Simulation summary

Crystal	Symmetry	System	Theory	Computed band gap [eV]
tetragonal RbNaHI	P4mm, tetragonal	+1% uniaxial strain parallel to [001]	PBE	3.30
monoclinic Cd₃S₃O₁₀	P2₁, monoclinic	-	PBE	3.55